Task: estimate the PBE result for Ga1 H9 Sc2 [P-3m1].
Answer: formation energy from the elements -0.01 eV atom⁻¹

Q: What does r2SCAN give for Ge2 Ni1 Pd1 [Pmn2_1] (remark: doubtful: it includes the strain energy of another functional's geometry)?
A: The formation energy from the elements is -0.30 eV atom⁻¹.

When LaN (Fm-3m) is measured, the formation enthalpy is -72 kcal/mol (298 K).
Task: estimate the r2SCAN result for NaCl-type LaN.
Answer: formation energy from the elements -1.59 eV atom⁻¹

Q: What does AM05 give for La1 Li6 P4 Y1 [P2/m] (remark: doubtful: it includes the strain energy of another functional's geometry)?
A: The formation energy from the elements is -1.00 eV atom⁻¹.

Task: estimate the PBE result for LaFeTe3 [Pm-3m].
Answer: formation energy from the elements -0.44 eV atom⁻¹

Q: What does PBEsol give for ordered CuGa0.5Al0.5O2 [P2/m]?
A: The formation energy from the elements is -1.77 eV atom⁻¹.

Q: What does revPBE give for ordered Sn0.25Si0.75O2 [P3] (remark: doubtful: it includes the strain energy of another functional's geometry)?
A: The formation energy from the elements is -2.29 eV atom⁻¹.

Task: estimate the PBE result for Ge7 La3 [Cmmm] (remark: doubtful: it includes the strain energy of another functional's geometry).
Answer: formation energy from the elements -0.53 eV atom⁻¹

Q: What does PBE give for ordered Zr0.5Ti0.5Si2 [Amm2] (remark: doubtful: it includes the strain energy of another functional's geometry)?
A: The formation energy from the elements is -0.60 eV atom⁻¹.

Task: estimate the SevenNet-0 (machine-learned potential) result for ordered Mg0.5Zn0.5O [P3m1] (P3m1 ordering, 12% unlike pairs).
Answer: formation energy from the elements -2.06 eV atom⁻¹

Task: estimate the r2SCAN result for Fe1 O12 Pb4 Ru1 Ta2 [I4/mmm].
Answer: formation energy from the elements -1.93 eV atom⁻¹

Task: estimate the MACE-MPA-0 (machine-learned potential) result for Cd1 Sn1 Te2 [P-6m2] (remark: doubtful: it includes the strain energy of another functional's geometry).
Answer: formation energy from the elements -0.16 eV atom⁻¹

Q: What does PBE give for As1 Si1 V6 [Pm-3]?
A: The formation energy from the elements is -0.46 eV atom⁻¹.

Q: What does PBE give for ordered Sn0.1Si0.9 [I-4m2] (remark: doubtful: it includes the strain energy of another functional's geometry)?
A: The formation energy from the elements is 0.07 eV atom⁻¹.

Task: estimate the r2SCAN result for Ag1 In1 O1 S1 [R3m] (remark: doubtful: it includes the strain energy of another functional's geometry).
Answer: formation energy from the elements -0.74 eV atom⁻¹

Measurements on SnSe (Cmcm) find a formation enthalpy of -94.5 kJ/mol (β, 298 K).
Task: estimate the LDA result for β-SnSe [Cmcm].
Answer: formation energy from the elements -0.43 eV atom⁻¹

Q: What does PET-OMat-S (machine-learned potential) give for C2 Si1 W1 [P3m1]?
A: The formation energy from the elements is 0.23 eV atom⁻¹.

Task: estimate the PBE result for Co1 Ir1 Ni2 Si4 [Pm].
Answer: formation energy from the elements -0.56 eV atom⁻¹

Task: estimate the PBEsol result for a 2D form of ordered MoSe1.75S0.25.
Answer: formation energy from the elements -0.74 eV atom⁻¹

Task: estimate the PBE result for Li1 Sb1 Zn1 [P4/nmm].
Answer: formation energy from the elements -0.32 eV atom⁻¹

Q: What does PET-OMAD-S (machine-learned potential) give for K5LiS6 [Amm2]?
A: The formation energy from the elements is -0.91 eV atom⁻¹.

Q: What does SevenNet-l3i5 (machine-learned potential) give for TlIn2P3 [P3m1]?
A: The formation energy from the elements is -0.08 eV atom⁻¹.

Task: estimate the PBE result for ordered Zr0.5Ti0.5Si0.5Ge0.5 [Pmmm].
Answer: formation energy from the elements -0.51 eV atom⁻¹

Task: estimate the PBE result for Ag5 Bi1 Cl2 S4 [Amm2].
Answer: formation energy from the elements -0.20 eV atom⁻¹